When GaAl₃BP₅ (R3m) is calculated with DFT-PBEsol, the reciprocal of the direction-averaged inverse hole effective mass is 0.299 m0.
We ran DFT-r2SCAN on Li2HgSiSe4 (Aem2) and found that its reciprocal of the direction-averaged inverse hole effective mass is 0.970 m0 and its E − E(I4̄2m ordering) is 5.479 meV atom⁻¹.
We ran HLE17 on Rb₂Sb₂TeSe₃ (P1) (remark: doubtful) and found that its reciprocal of the direction-averaged inverse hole effective mass is 5.494 m0.
We ran DFT-r2SCAN on cotunnite HfO2 (Pnma) (-3% biaxial strain in the (001) plane) (remark: doubtful) and found that its reciprocal of the direction-averaged inverse hole effective mass is 0.982 m0.
When C₆H₆IP (P2₁/m) (uniaxially strained by -2.4% along [010]) is calculated with rVV10, the reciprocal of the direction-averaged inverse hole effective mass is 2.620 m0, the energy relative to the unstrained structure is 0.476 meV atom⁻¹ and the axial stress under uniaxial loading (tensile positive) is -0.480 GPa.
We ran HSE06+D3 on C₂H₆Hg (P2₁/c) (remark: doubtful) and found that its reciprocal of the direction-averaged inverse hole effective mass is 2.195 m0.
We ran DFT-PBEsol on KMgAsO₄ (I4̄) (remark: doubtful) and found that its reciprocal of the direction-averaged inverse hole effective mass is 6.107 m0.
When As2S5 (C2/m) is calculated with optB88-vdW, the reciprocal of the direction-averaged inverse hole effective mass is 0.703 m0.
When SrCu₃Si₄O₁₂ (Im3̄) is calculated with DFT-PBEsol (remark: doubtful), the reciprocal of the direction-averaged inverse hole effective mass is 4.453 m0.
When cesium hexafluoroscandate (Fm3̄m) is calculated with DFT-r2SCAN, the reciprocal of the direction-averaged inverse hole effective mass is 2.026 m0.
When Pb₃MgS₄ (P4/mmm) (+3% equibiaxial strain in (001), other strain components zero) is calculated with DFT-PBEsol, the reciprocal of the direction-averaged inverse hole effective mass is 0.122 m0, the energy relative to the unstrained structure is 19.54 meV atom⁻¹ and the mean biaxial stress (tension positive) is 4.008 GPa.
We ran DFT-r2SCAN on Bi2Si3O9 (P63/m) (-1.2% uniaxial strain along [1-100]) and found that its reciprocal of the direction-averaged inverse hole effective mass is 1.931 m0, its energy relative to the unstrained structure is 0.929 meV atom⁻¹ and its axial stress under uniaxial loading (tensile positive) is -1.599 GPa.
When C38H22 (P21/c) is calculated with DFT (LDA), the reciprocal of the direction-averaged inverse hole effective mass is 2.935 m0.
We ran DFT-r2SCAN on CsK₂TlCl₄ (P2/m) (+1% (010) biaxial strain) and found that its reciprocal of the direction-averaged inverse hole effective mass is 1.890 m0, its median optical excitation energy is 9.472 eV, its energy relative to the unstrained structure is 0.468 meV atom⁻¹ and its mean biaxial stress (tension positive) is 0.299 GPa.
When C₇H₅NO₅ (P1̄) (+1.6% equibiaxial strain in (100), other strain components zero) is calculated with rVV10, the reciprocal of the direction-averaged inverse hole effective mass is 3.016 m0, the energy relative to the unstrained structure is 0.657 meV atom⁻¹ and the mean biaxial stress (tension positive) is 0.631 GPa.
When BaP₂O₄H₄ (Ccce) (uniaxially strained by -1% along [001]) is calculated with r²SCAN+D3(BJ), the reciprocal of the direction-averaged inverse hole effective mass is 1.513 m0.